According to TASK, interstitial Li near the interface of HfO2/SiO2 on Si(001) (model 2) (2.3 Å into the amorphous SiO2 from interface 3, the second interface of SiO2 with HfO2, bonded to 2 O at charge +1) (remark: one site in one model; shallow levels aren't counted) has a defect charge stable across the Si bandgap of 1 e.
According to hybrid DFT (HSE06), La on Si's site near the interface of SiO2 on Si(001) (model 3) (2.0 Å into the amorphous SiO2 from interface 2, at a site bonded to 4 O) (remark: one site in one model; shallow levels aren't counted) has a defect charge stable across the Si bandgap of -1 e.